Calculated properties

revPBE run on Ti3GeO8 (P2) (remark: doubtful: it includes the strain energy of another functional's geometry) finished: E_form = -2.47 eV atom⁻¹
rev-vdW-DF2 run on HfWTe4 (P-6m2) finished: E_form = -0.32 eV atom⁻¹
TPSS run on LuTaS2 (P-6m2) (remark: doubtful: it includes the strain energy of another functional's geometry) finished: E_form = -1.04 eV atom⁻¹
rev-vdW-DF2 run on Cd2Si2As3I3 (Cm) finished: E_form = -0.17 eV atom⁻¹
PET-OMat-S (machine-learned potential) run on Pb2SSe (P3m1) finished: E_form = -0.48 eV atom⁻¹
DFT (LDA) run on BN (P-6m2) finished: E_form = -1.51 eV atom⁻¹ [measured: BN (phase not stated): formation enthalpy = -60.7 kcal/mol (powder, 298 K, combustion calorimetry)]
DFT (LDA) run on SnPbCu2S5 (P3m1) finished: E_form = -0.30 eV atom⁻¹
DFT (PBEsol) run on AgMo7 (C2/m) finished: E_form = 0.24 eV atom⁻¹
DFT (PBE) run on TiBi2S6 (Fdd2) finished: E_form = -0.41 eV atom⁻¹
DFT (PBEsol) run on SnGe4C (P2_1) finished: E_form = 0.29 eV atom⁻¹
MS2 run on K2Sb4S7 (C2/c) (remark: doubtful: it includes the strain energy of another functional's geometry) finished: E_form = -0.60 eV atom⁻¹
SevenNet-0+D3(BJ) (machine-learned potential) run on GeSiO4 (Immm) finished: E_form = -2.24 eV atom⁻¹